HSE06 with r²SCAN's spin-orbit shift predicts that ZrNCl on GeS has a computed lower sheet's gap of 2.38 eV and a computed upper sheet's gap of 2.88 eV.

r²SCAN+rVV10 predicts that Fm-3m KCl(100) on F-43m CdTe(100), fit 2 has a work of separation of 0.311 J/m², a shortest distance across of 2.77 Å and an interface dipole of -1.24 eV.